DFT results

Crystal	Symmetry	Functional	Result
tetragonal ReNa3O4	#121	r2SCAN meta-GGA	mass per unit volume 4.735 g/cc; mean nearest-neighbor separation 2.016 Å; unit cell dimension a 5.644 Å; unit-cell parameter c 7.028 Å; average distance from the Na site to its 4 nearest neighbors 2.351 Å
SrAlAgSn2	I-4m2	r2SCAN meta-GGA	mass per unit volume 5.888 g/cc; mean nearest-neighbor separation 2.959 Å; unit cell dimension a 4.713 Å; unit-cell parameter c 11.68 Å; average distance from the Al site to its 4 nearest neighbors 2.793 Å
orthorhombic Hg4S3Te	#38	r2SCAN meta-GGA	mass per unit volume 7.526 g/cc; mean nearest-neighbor separation 2.601 Å; unit cell dimension a 4.306 Å; cell parameter along the b axis 8.628 Å; unit-cell parameter c 12.19 Å; average distance from the Hg site to its 4 nearest neighbors 2.643 Å
orthorhombic Mn2CaO5	#59	DFT (PBEsol)	mass per unit volume 4.238 g/cc; mean nearest-neighbor separation 1.844 Å; unit cell dimension a 3.633 Å; cell parameter along the b axis 11.28 Å; unit-cell parameter c 4.396 Å; mean first-shell distance at the Mn site 1.697 Å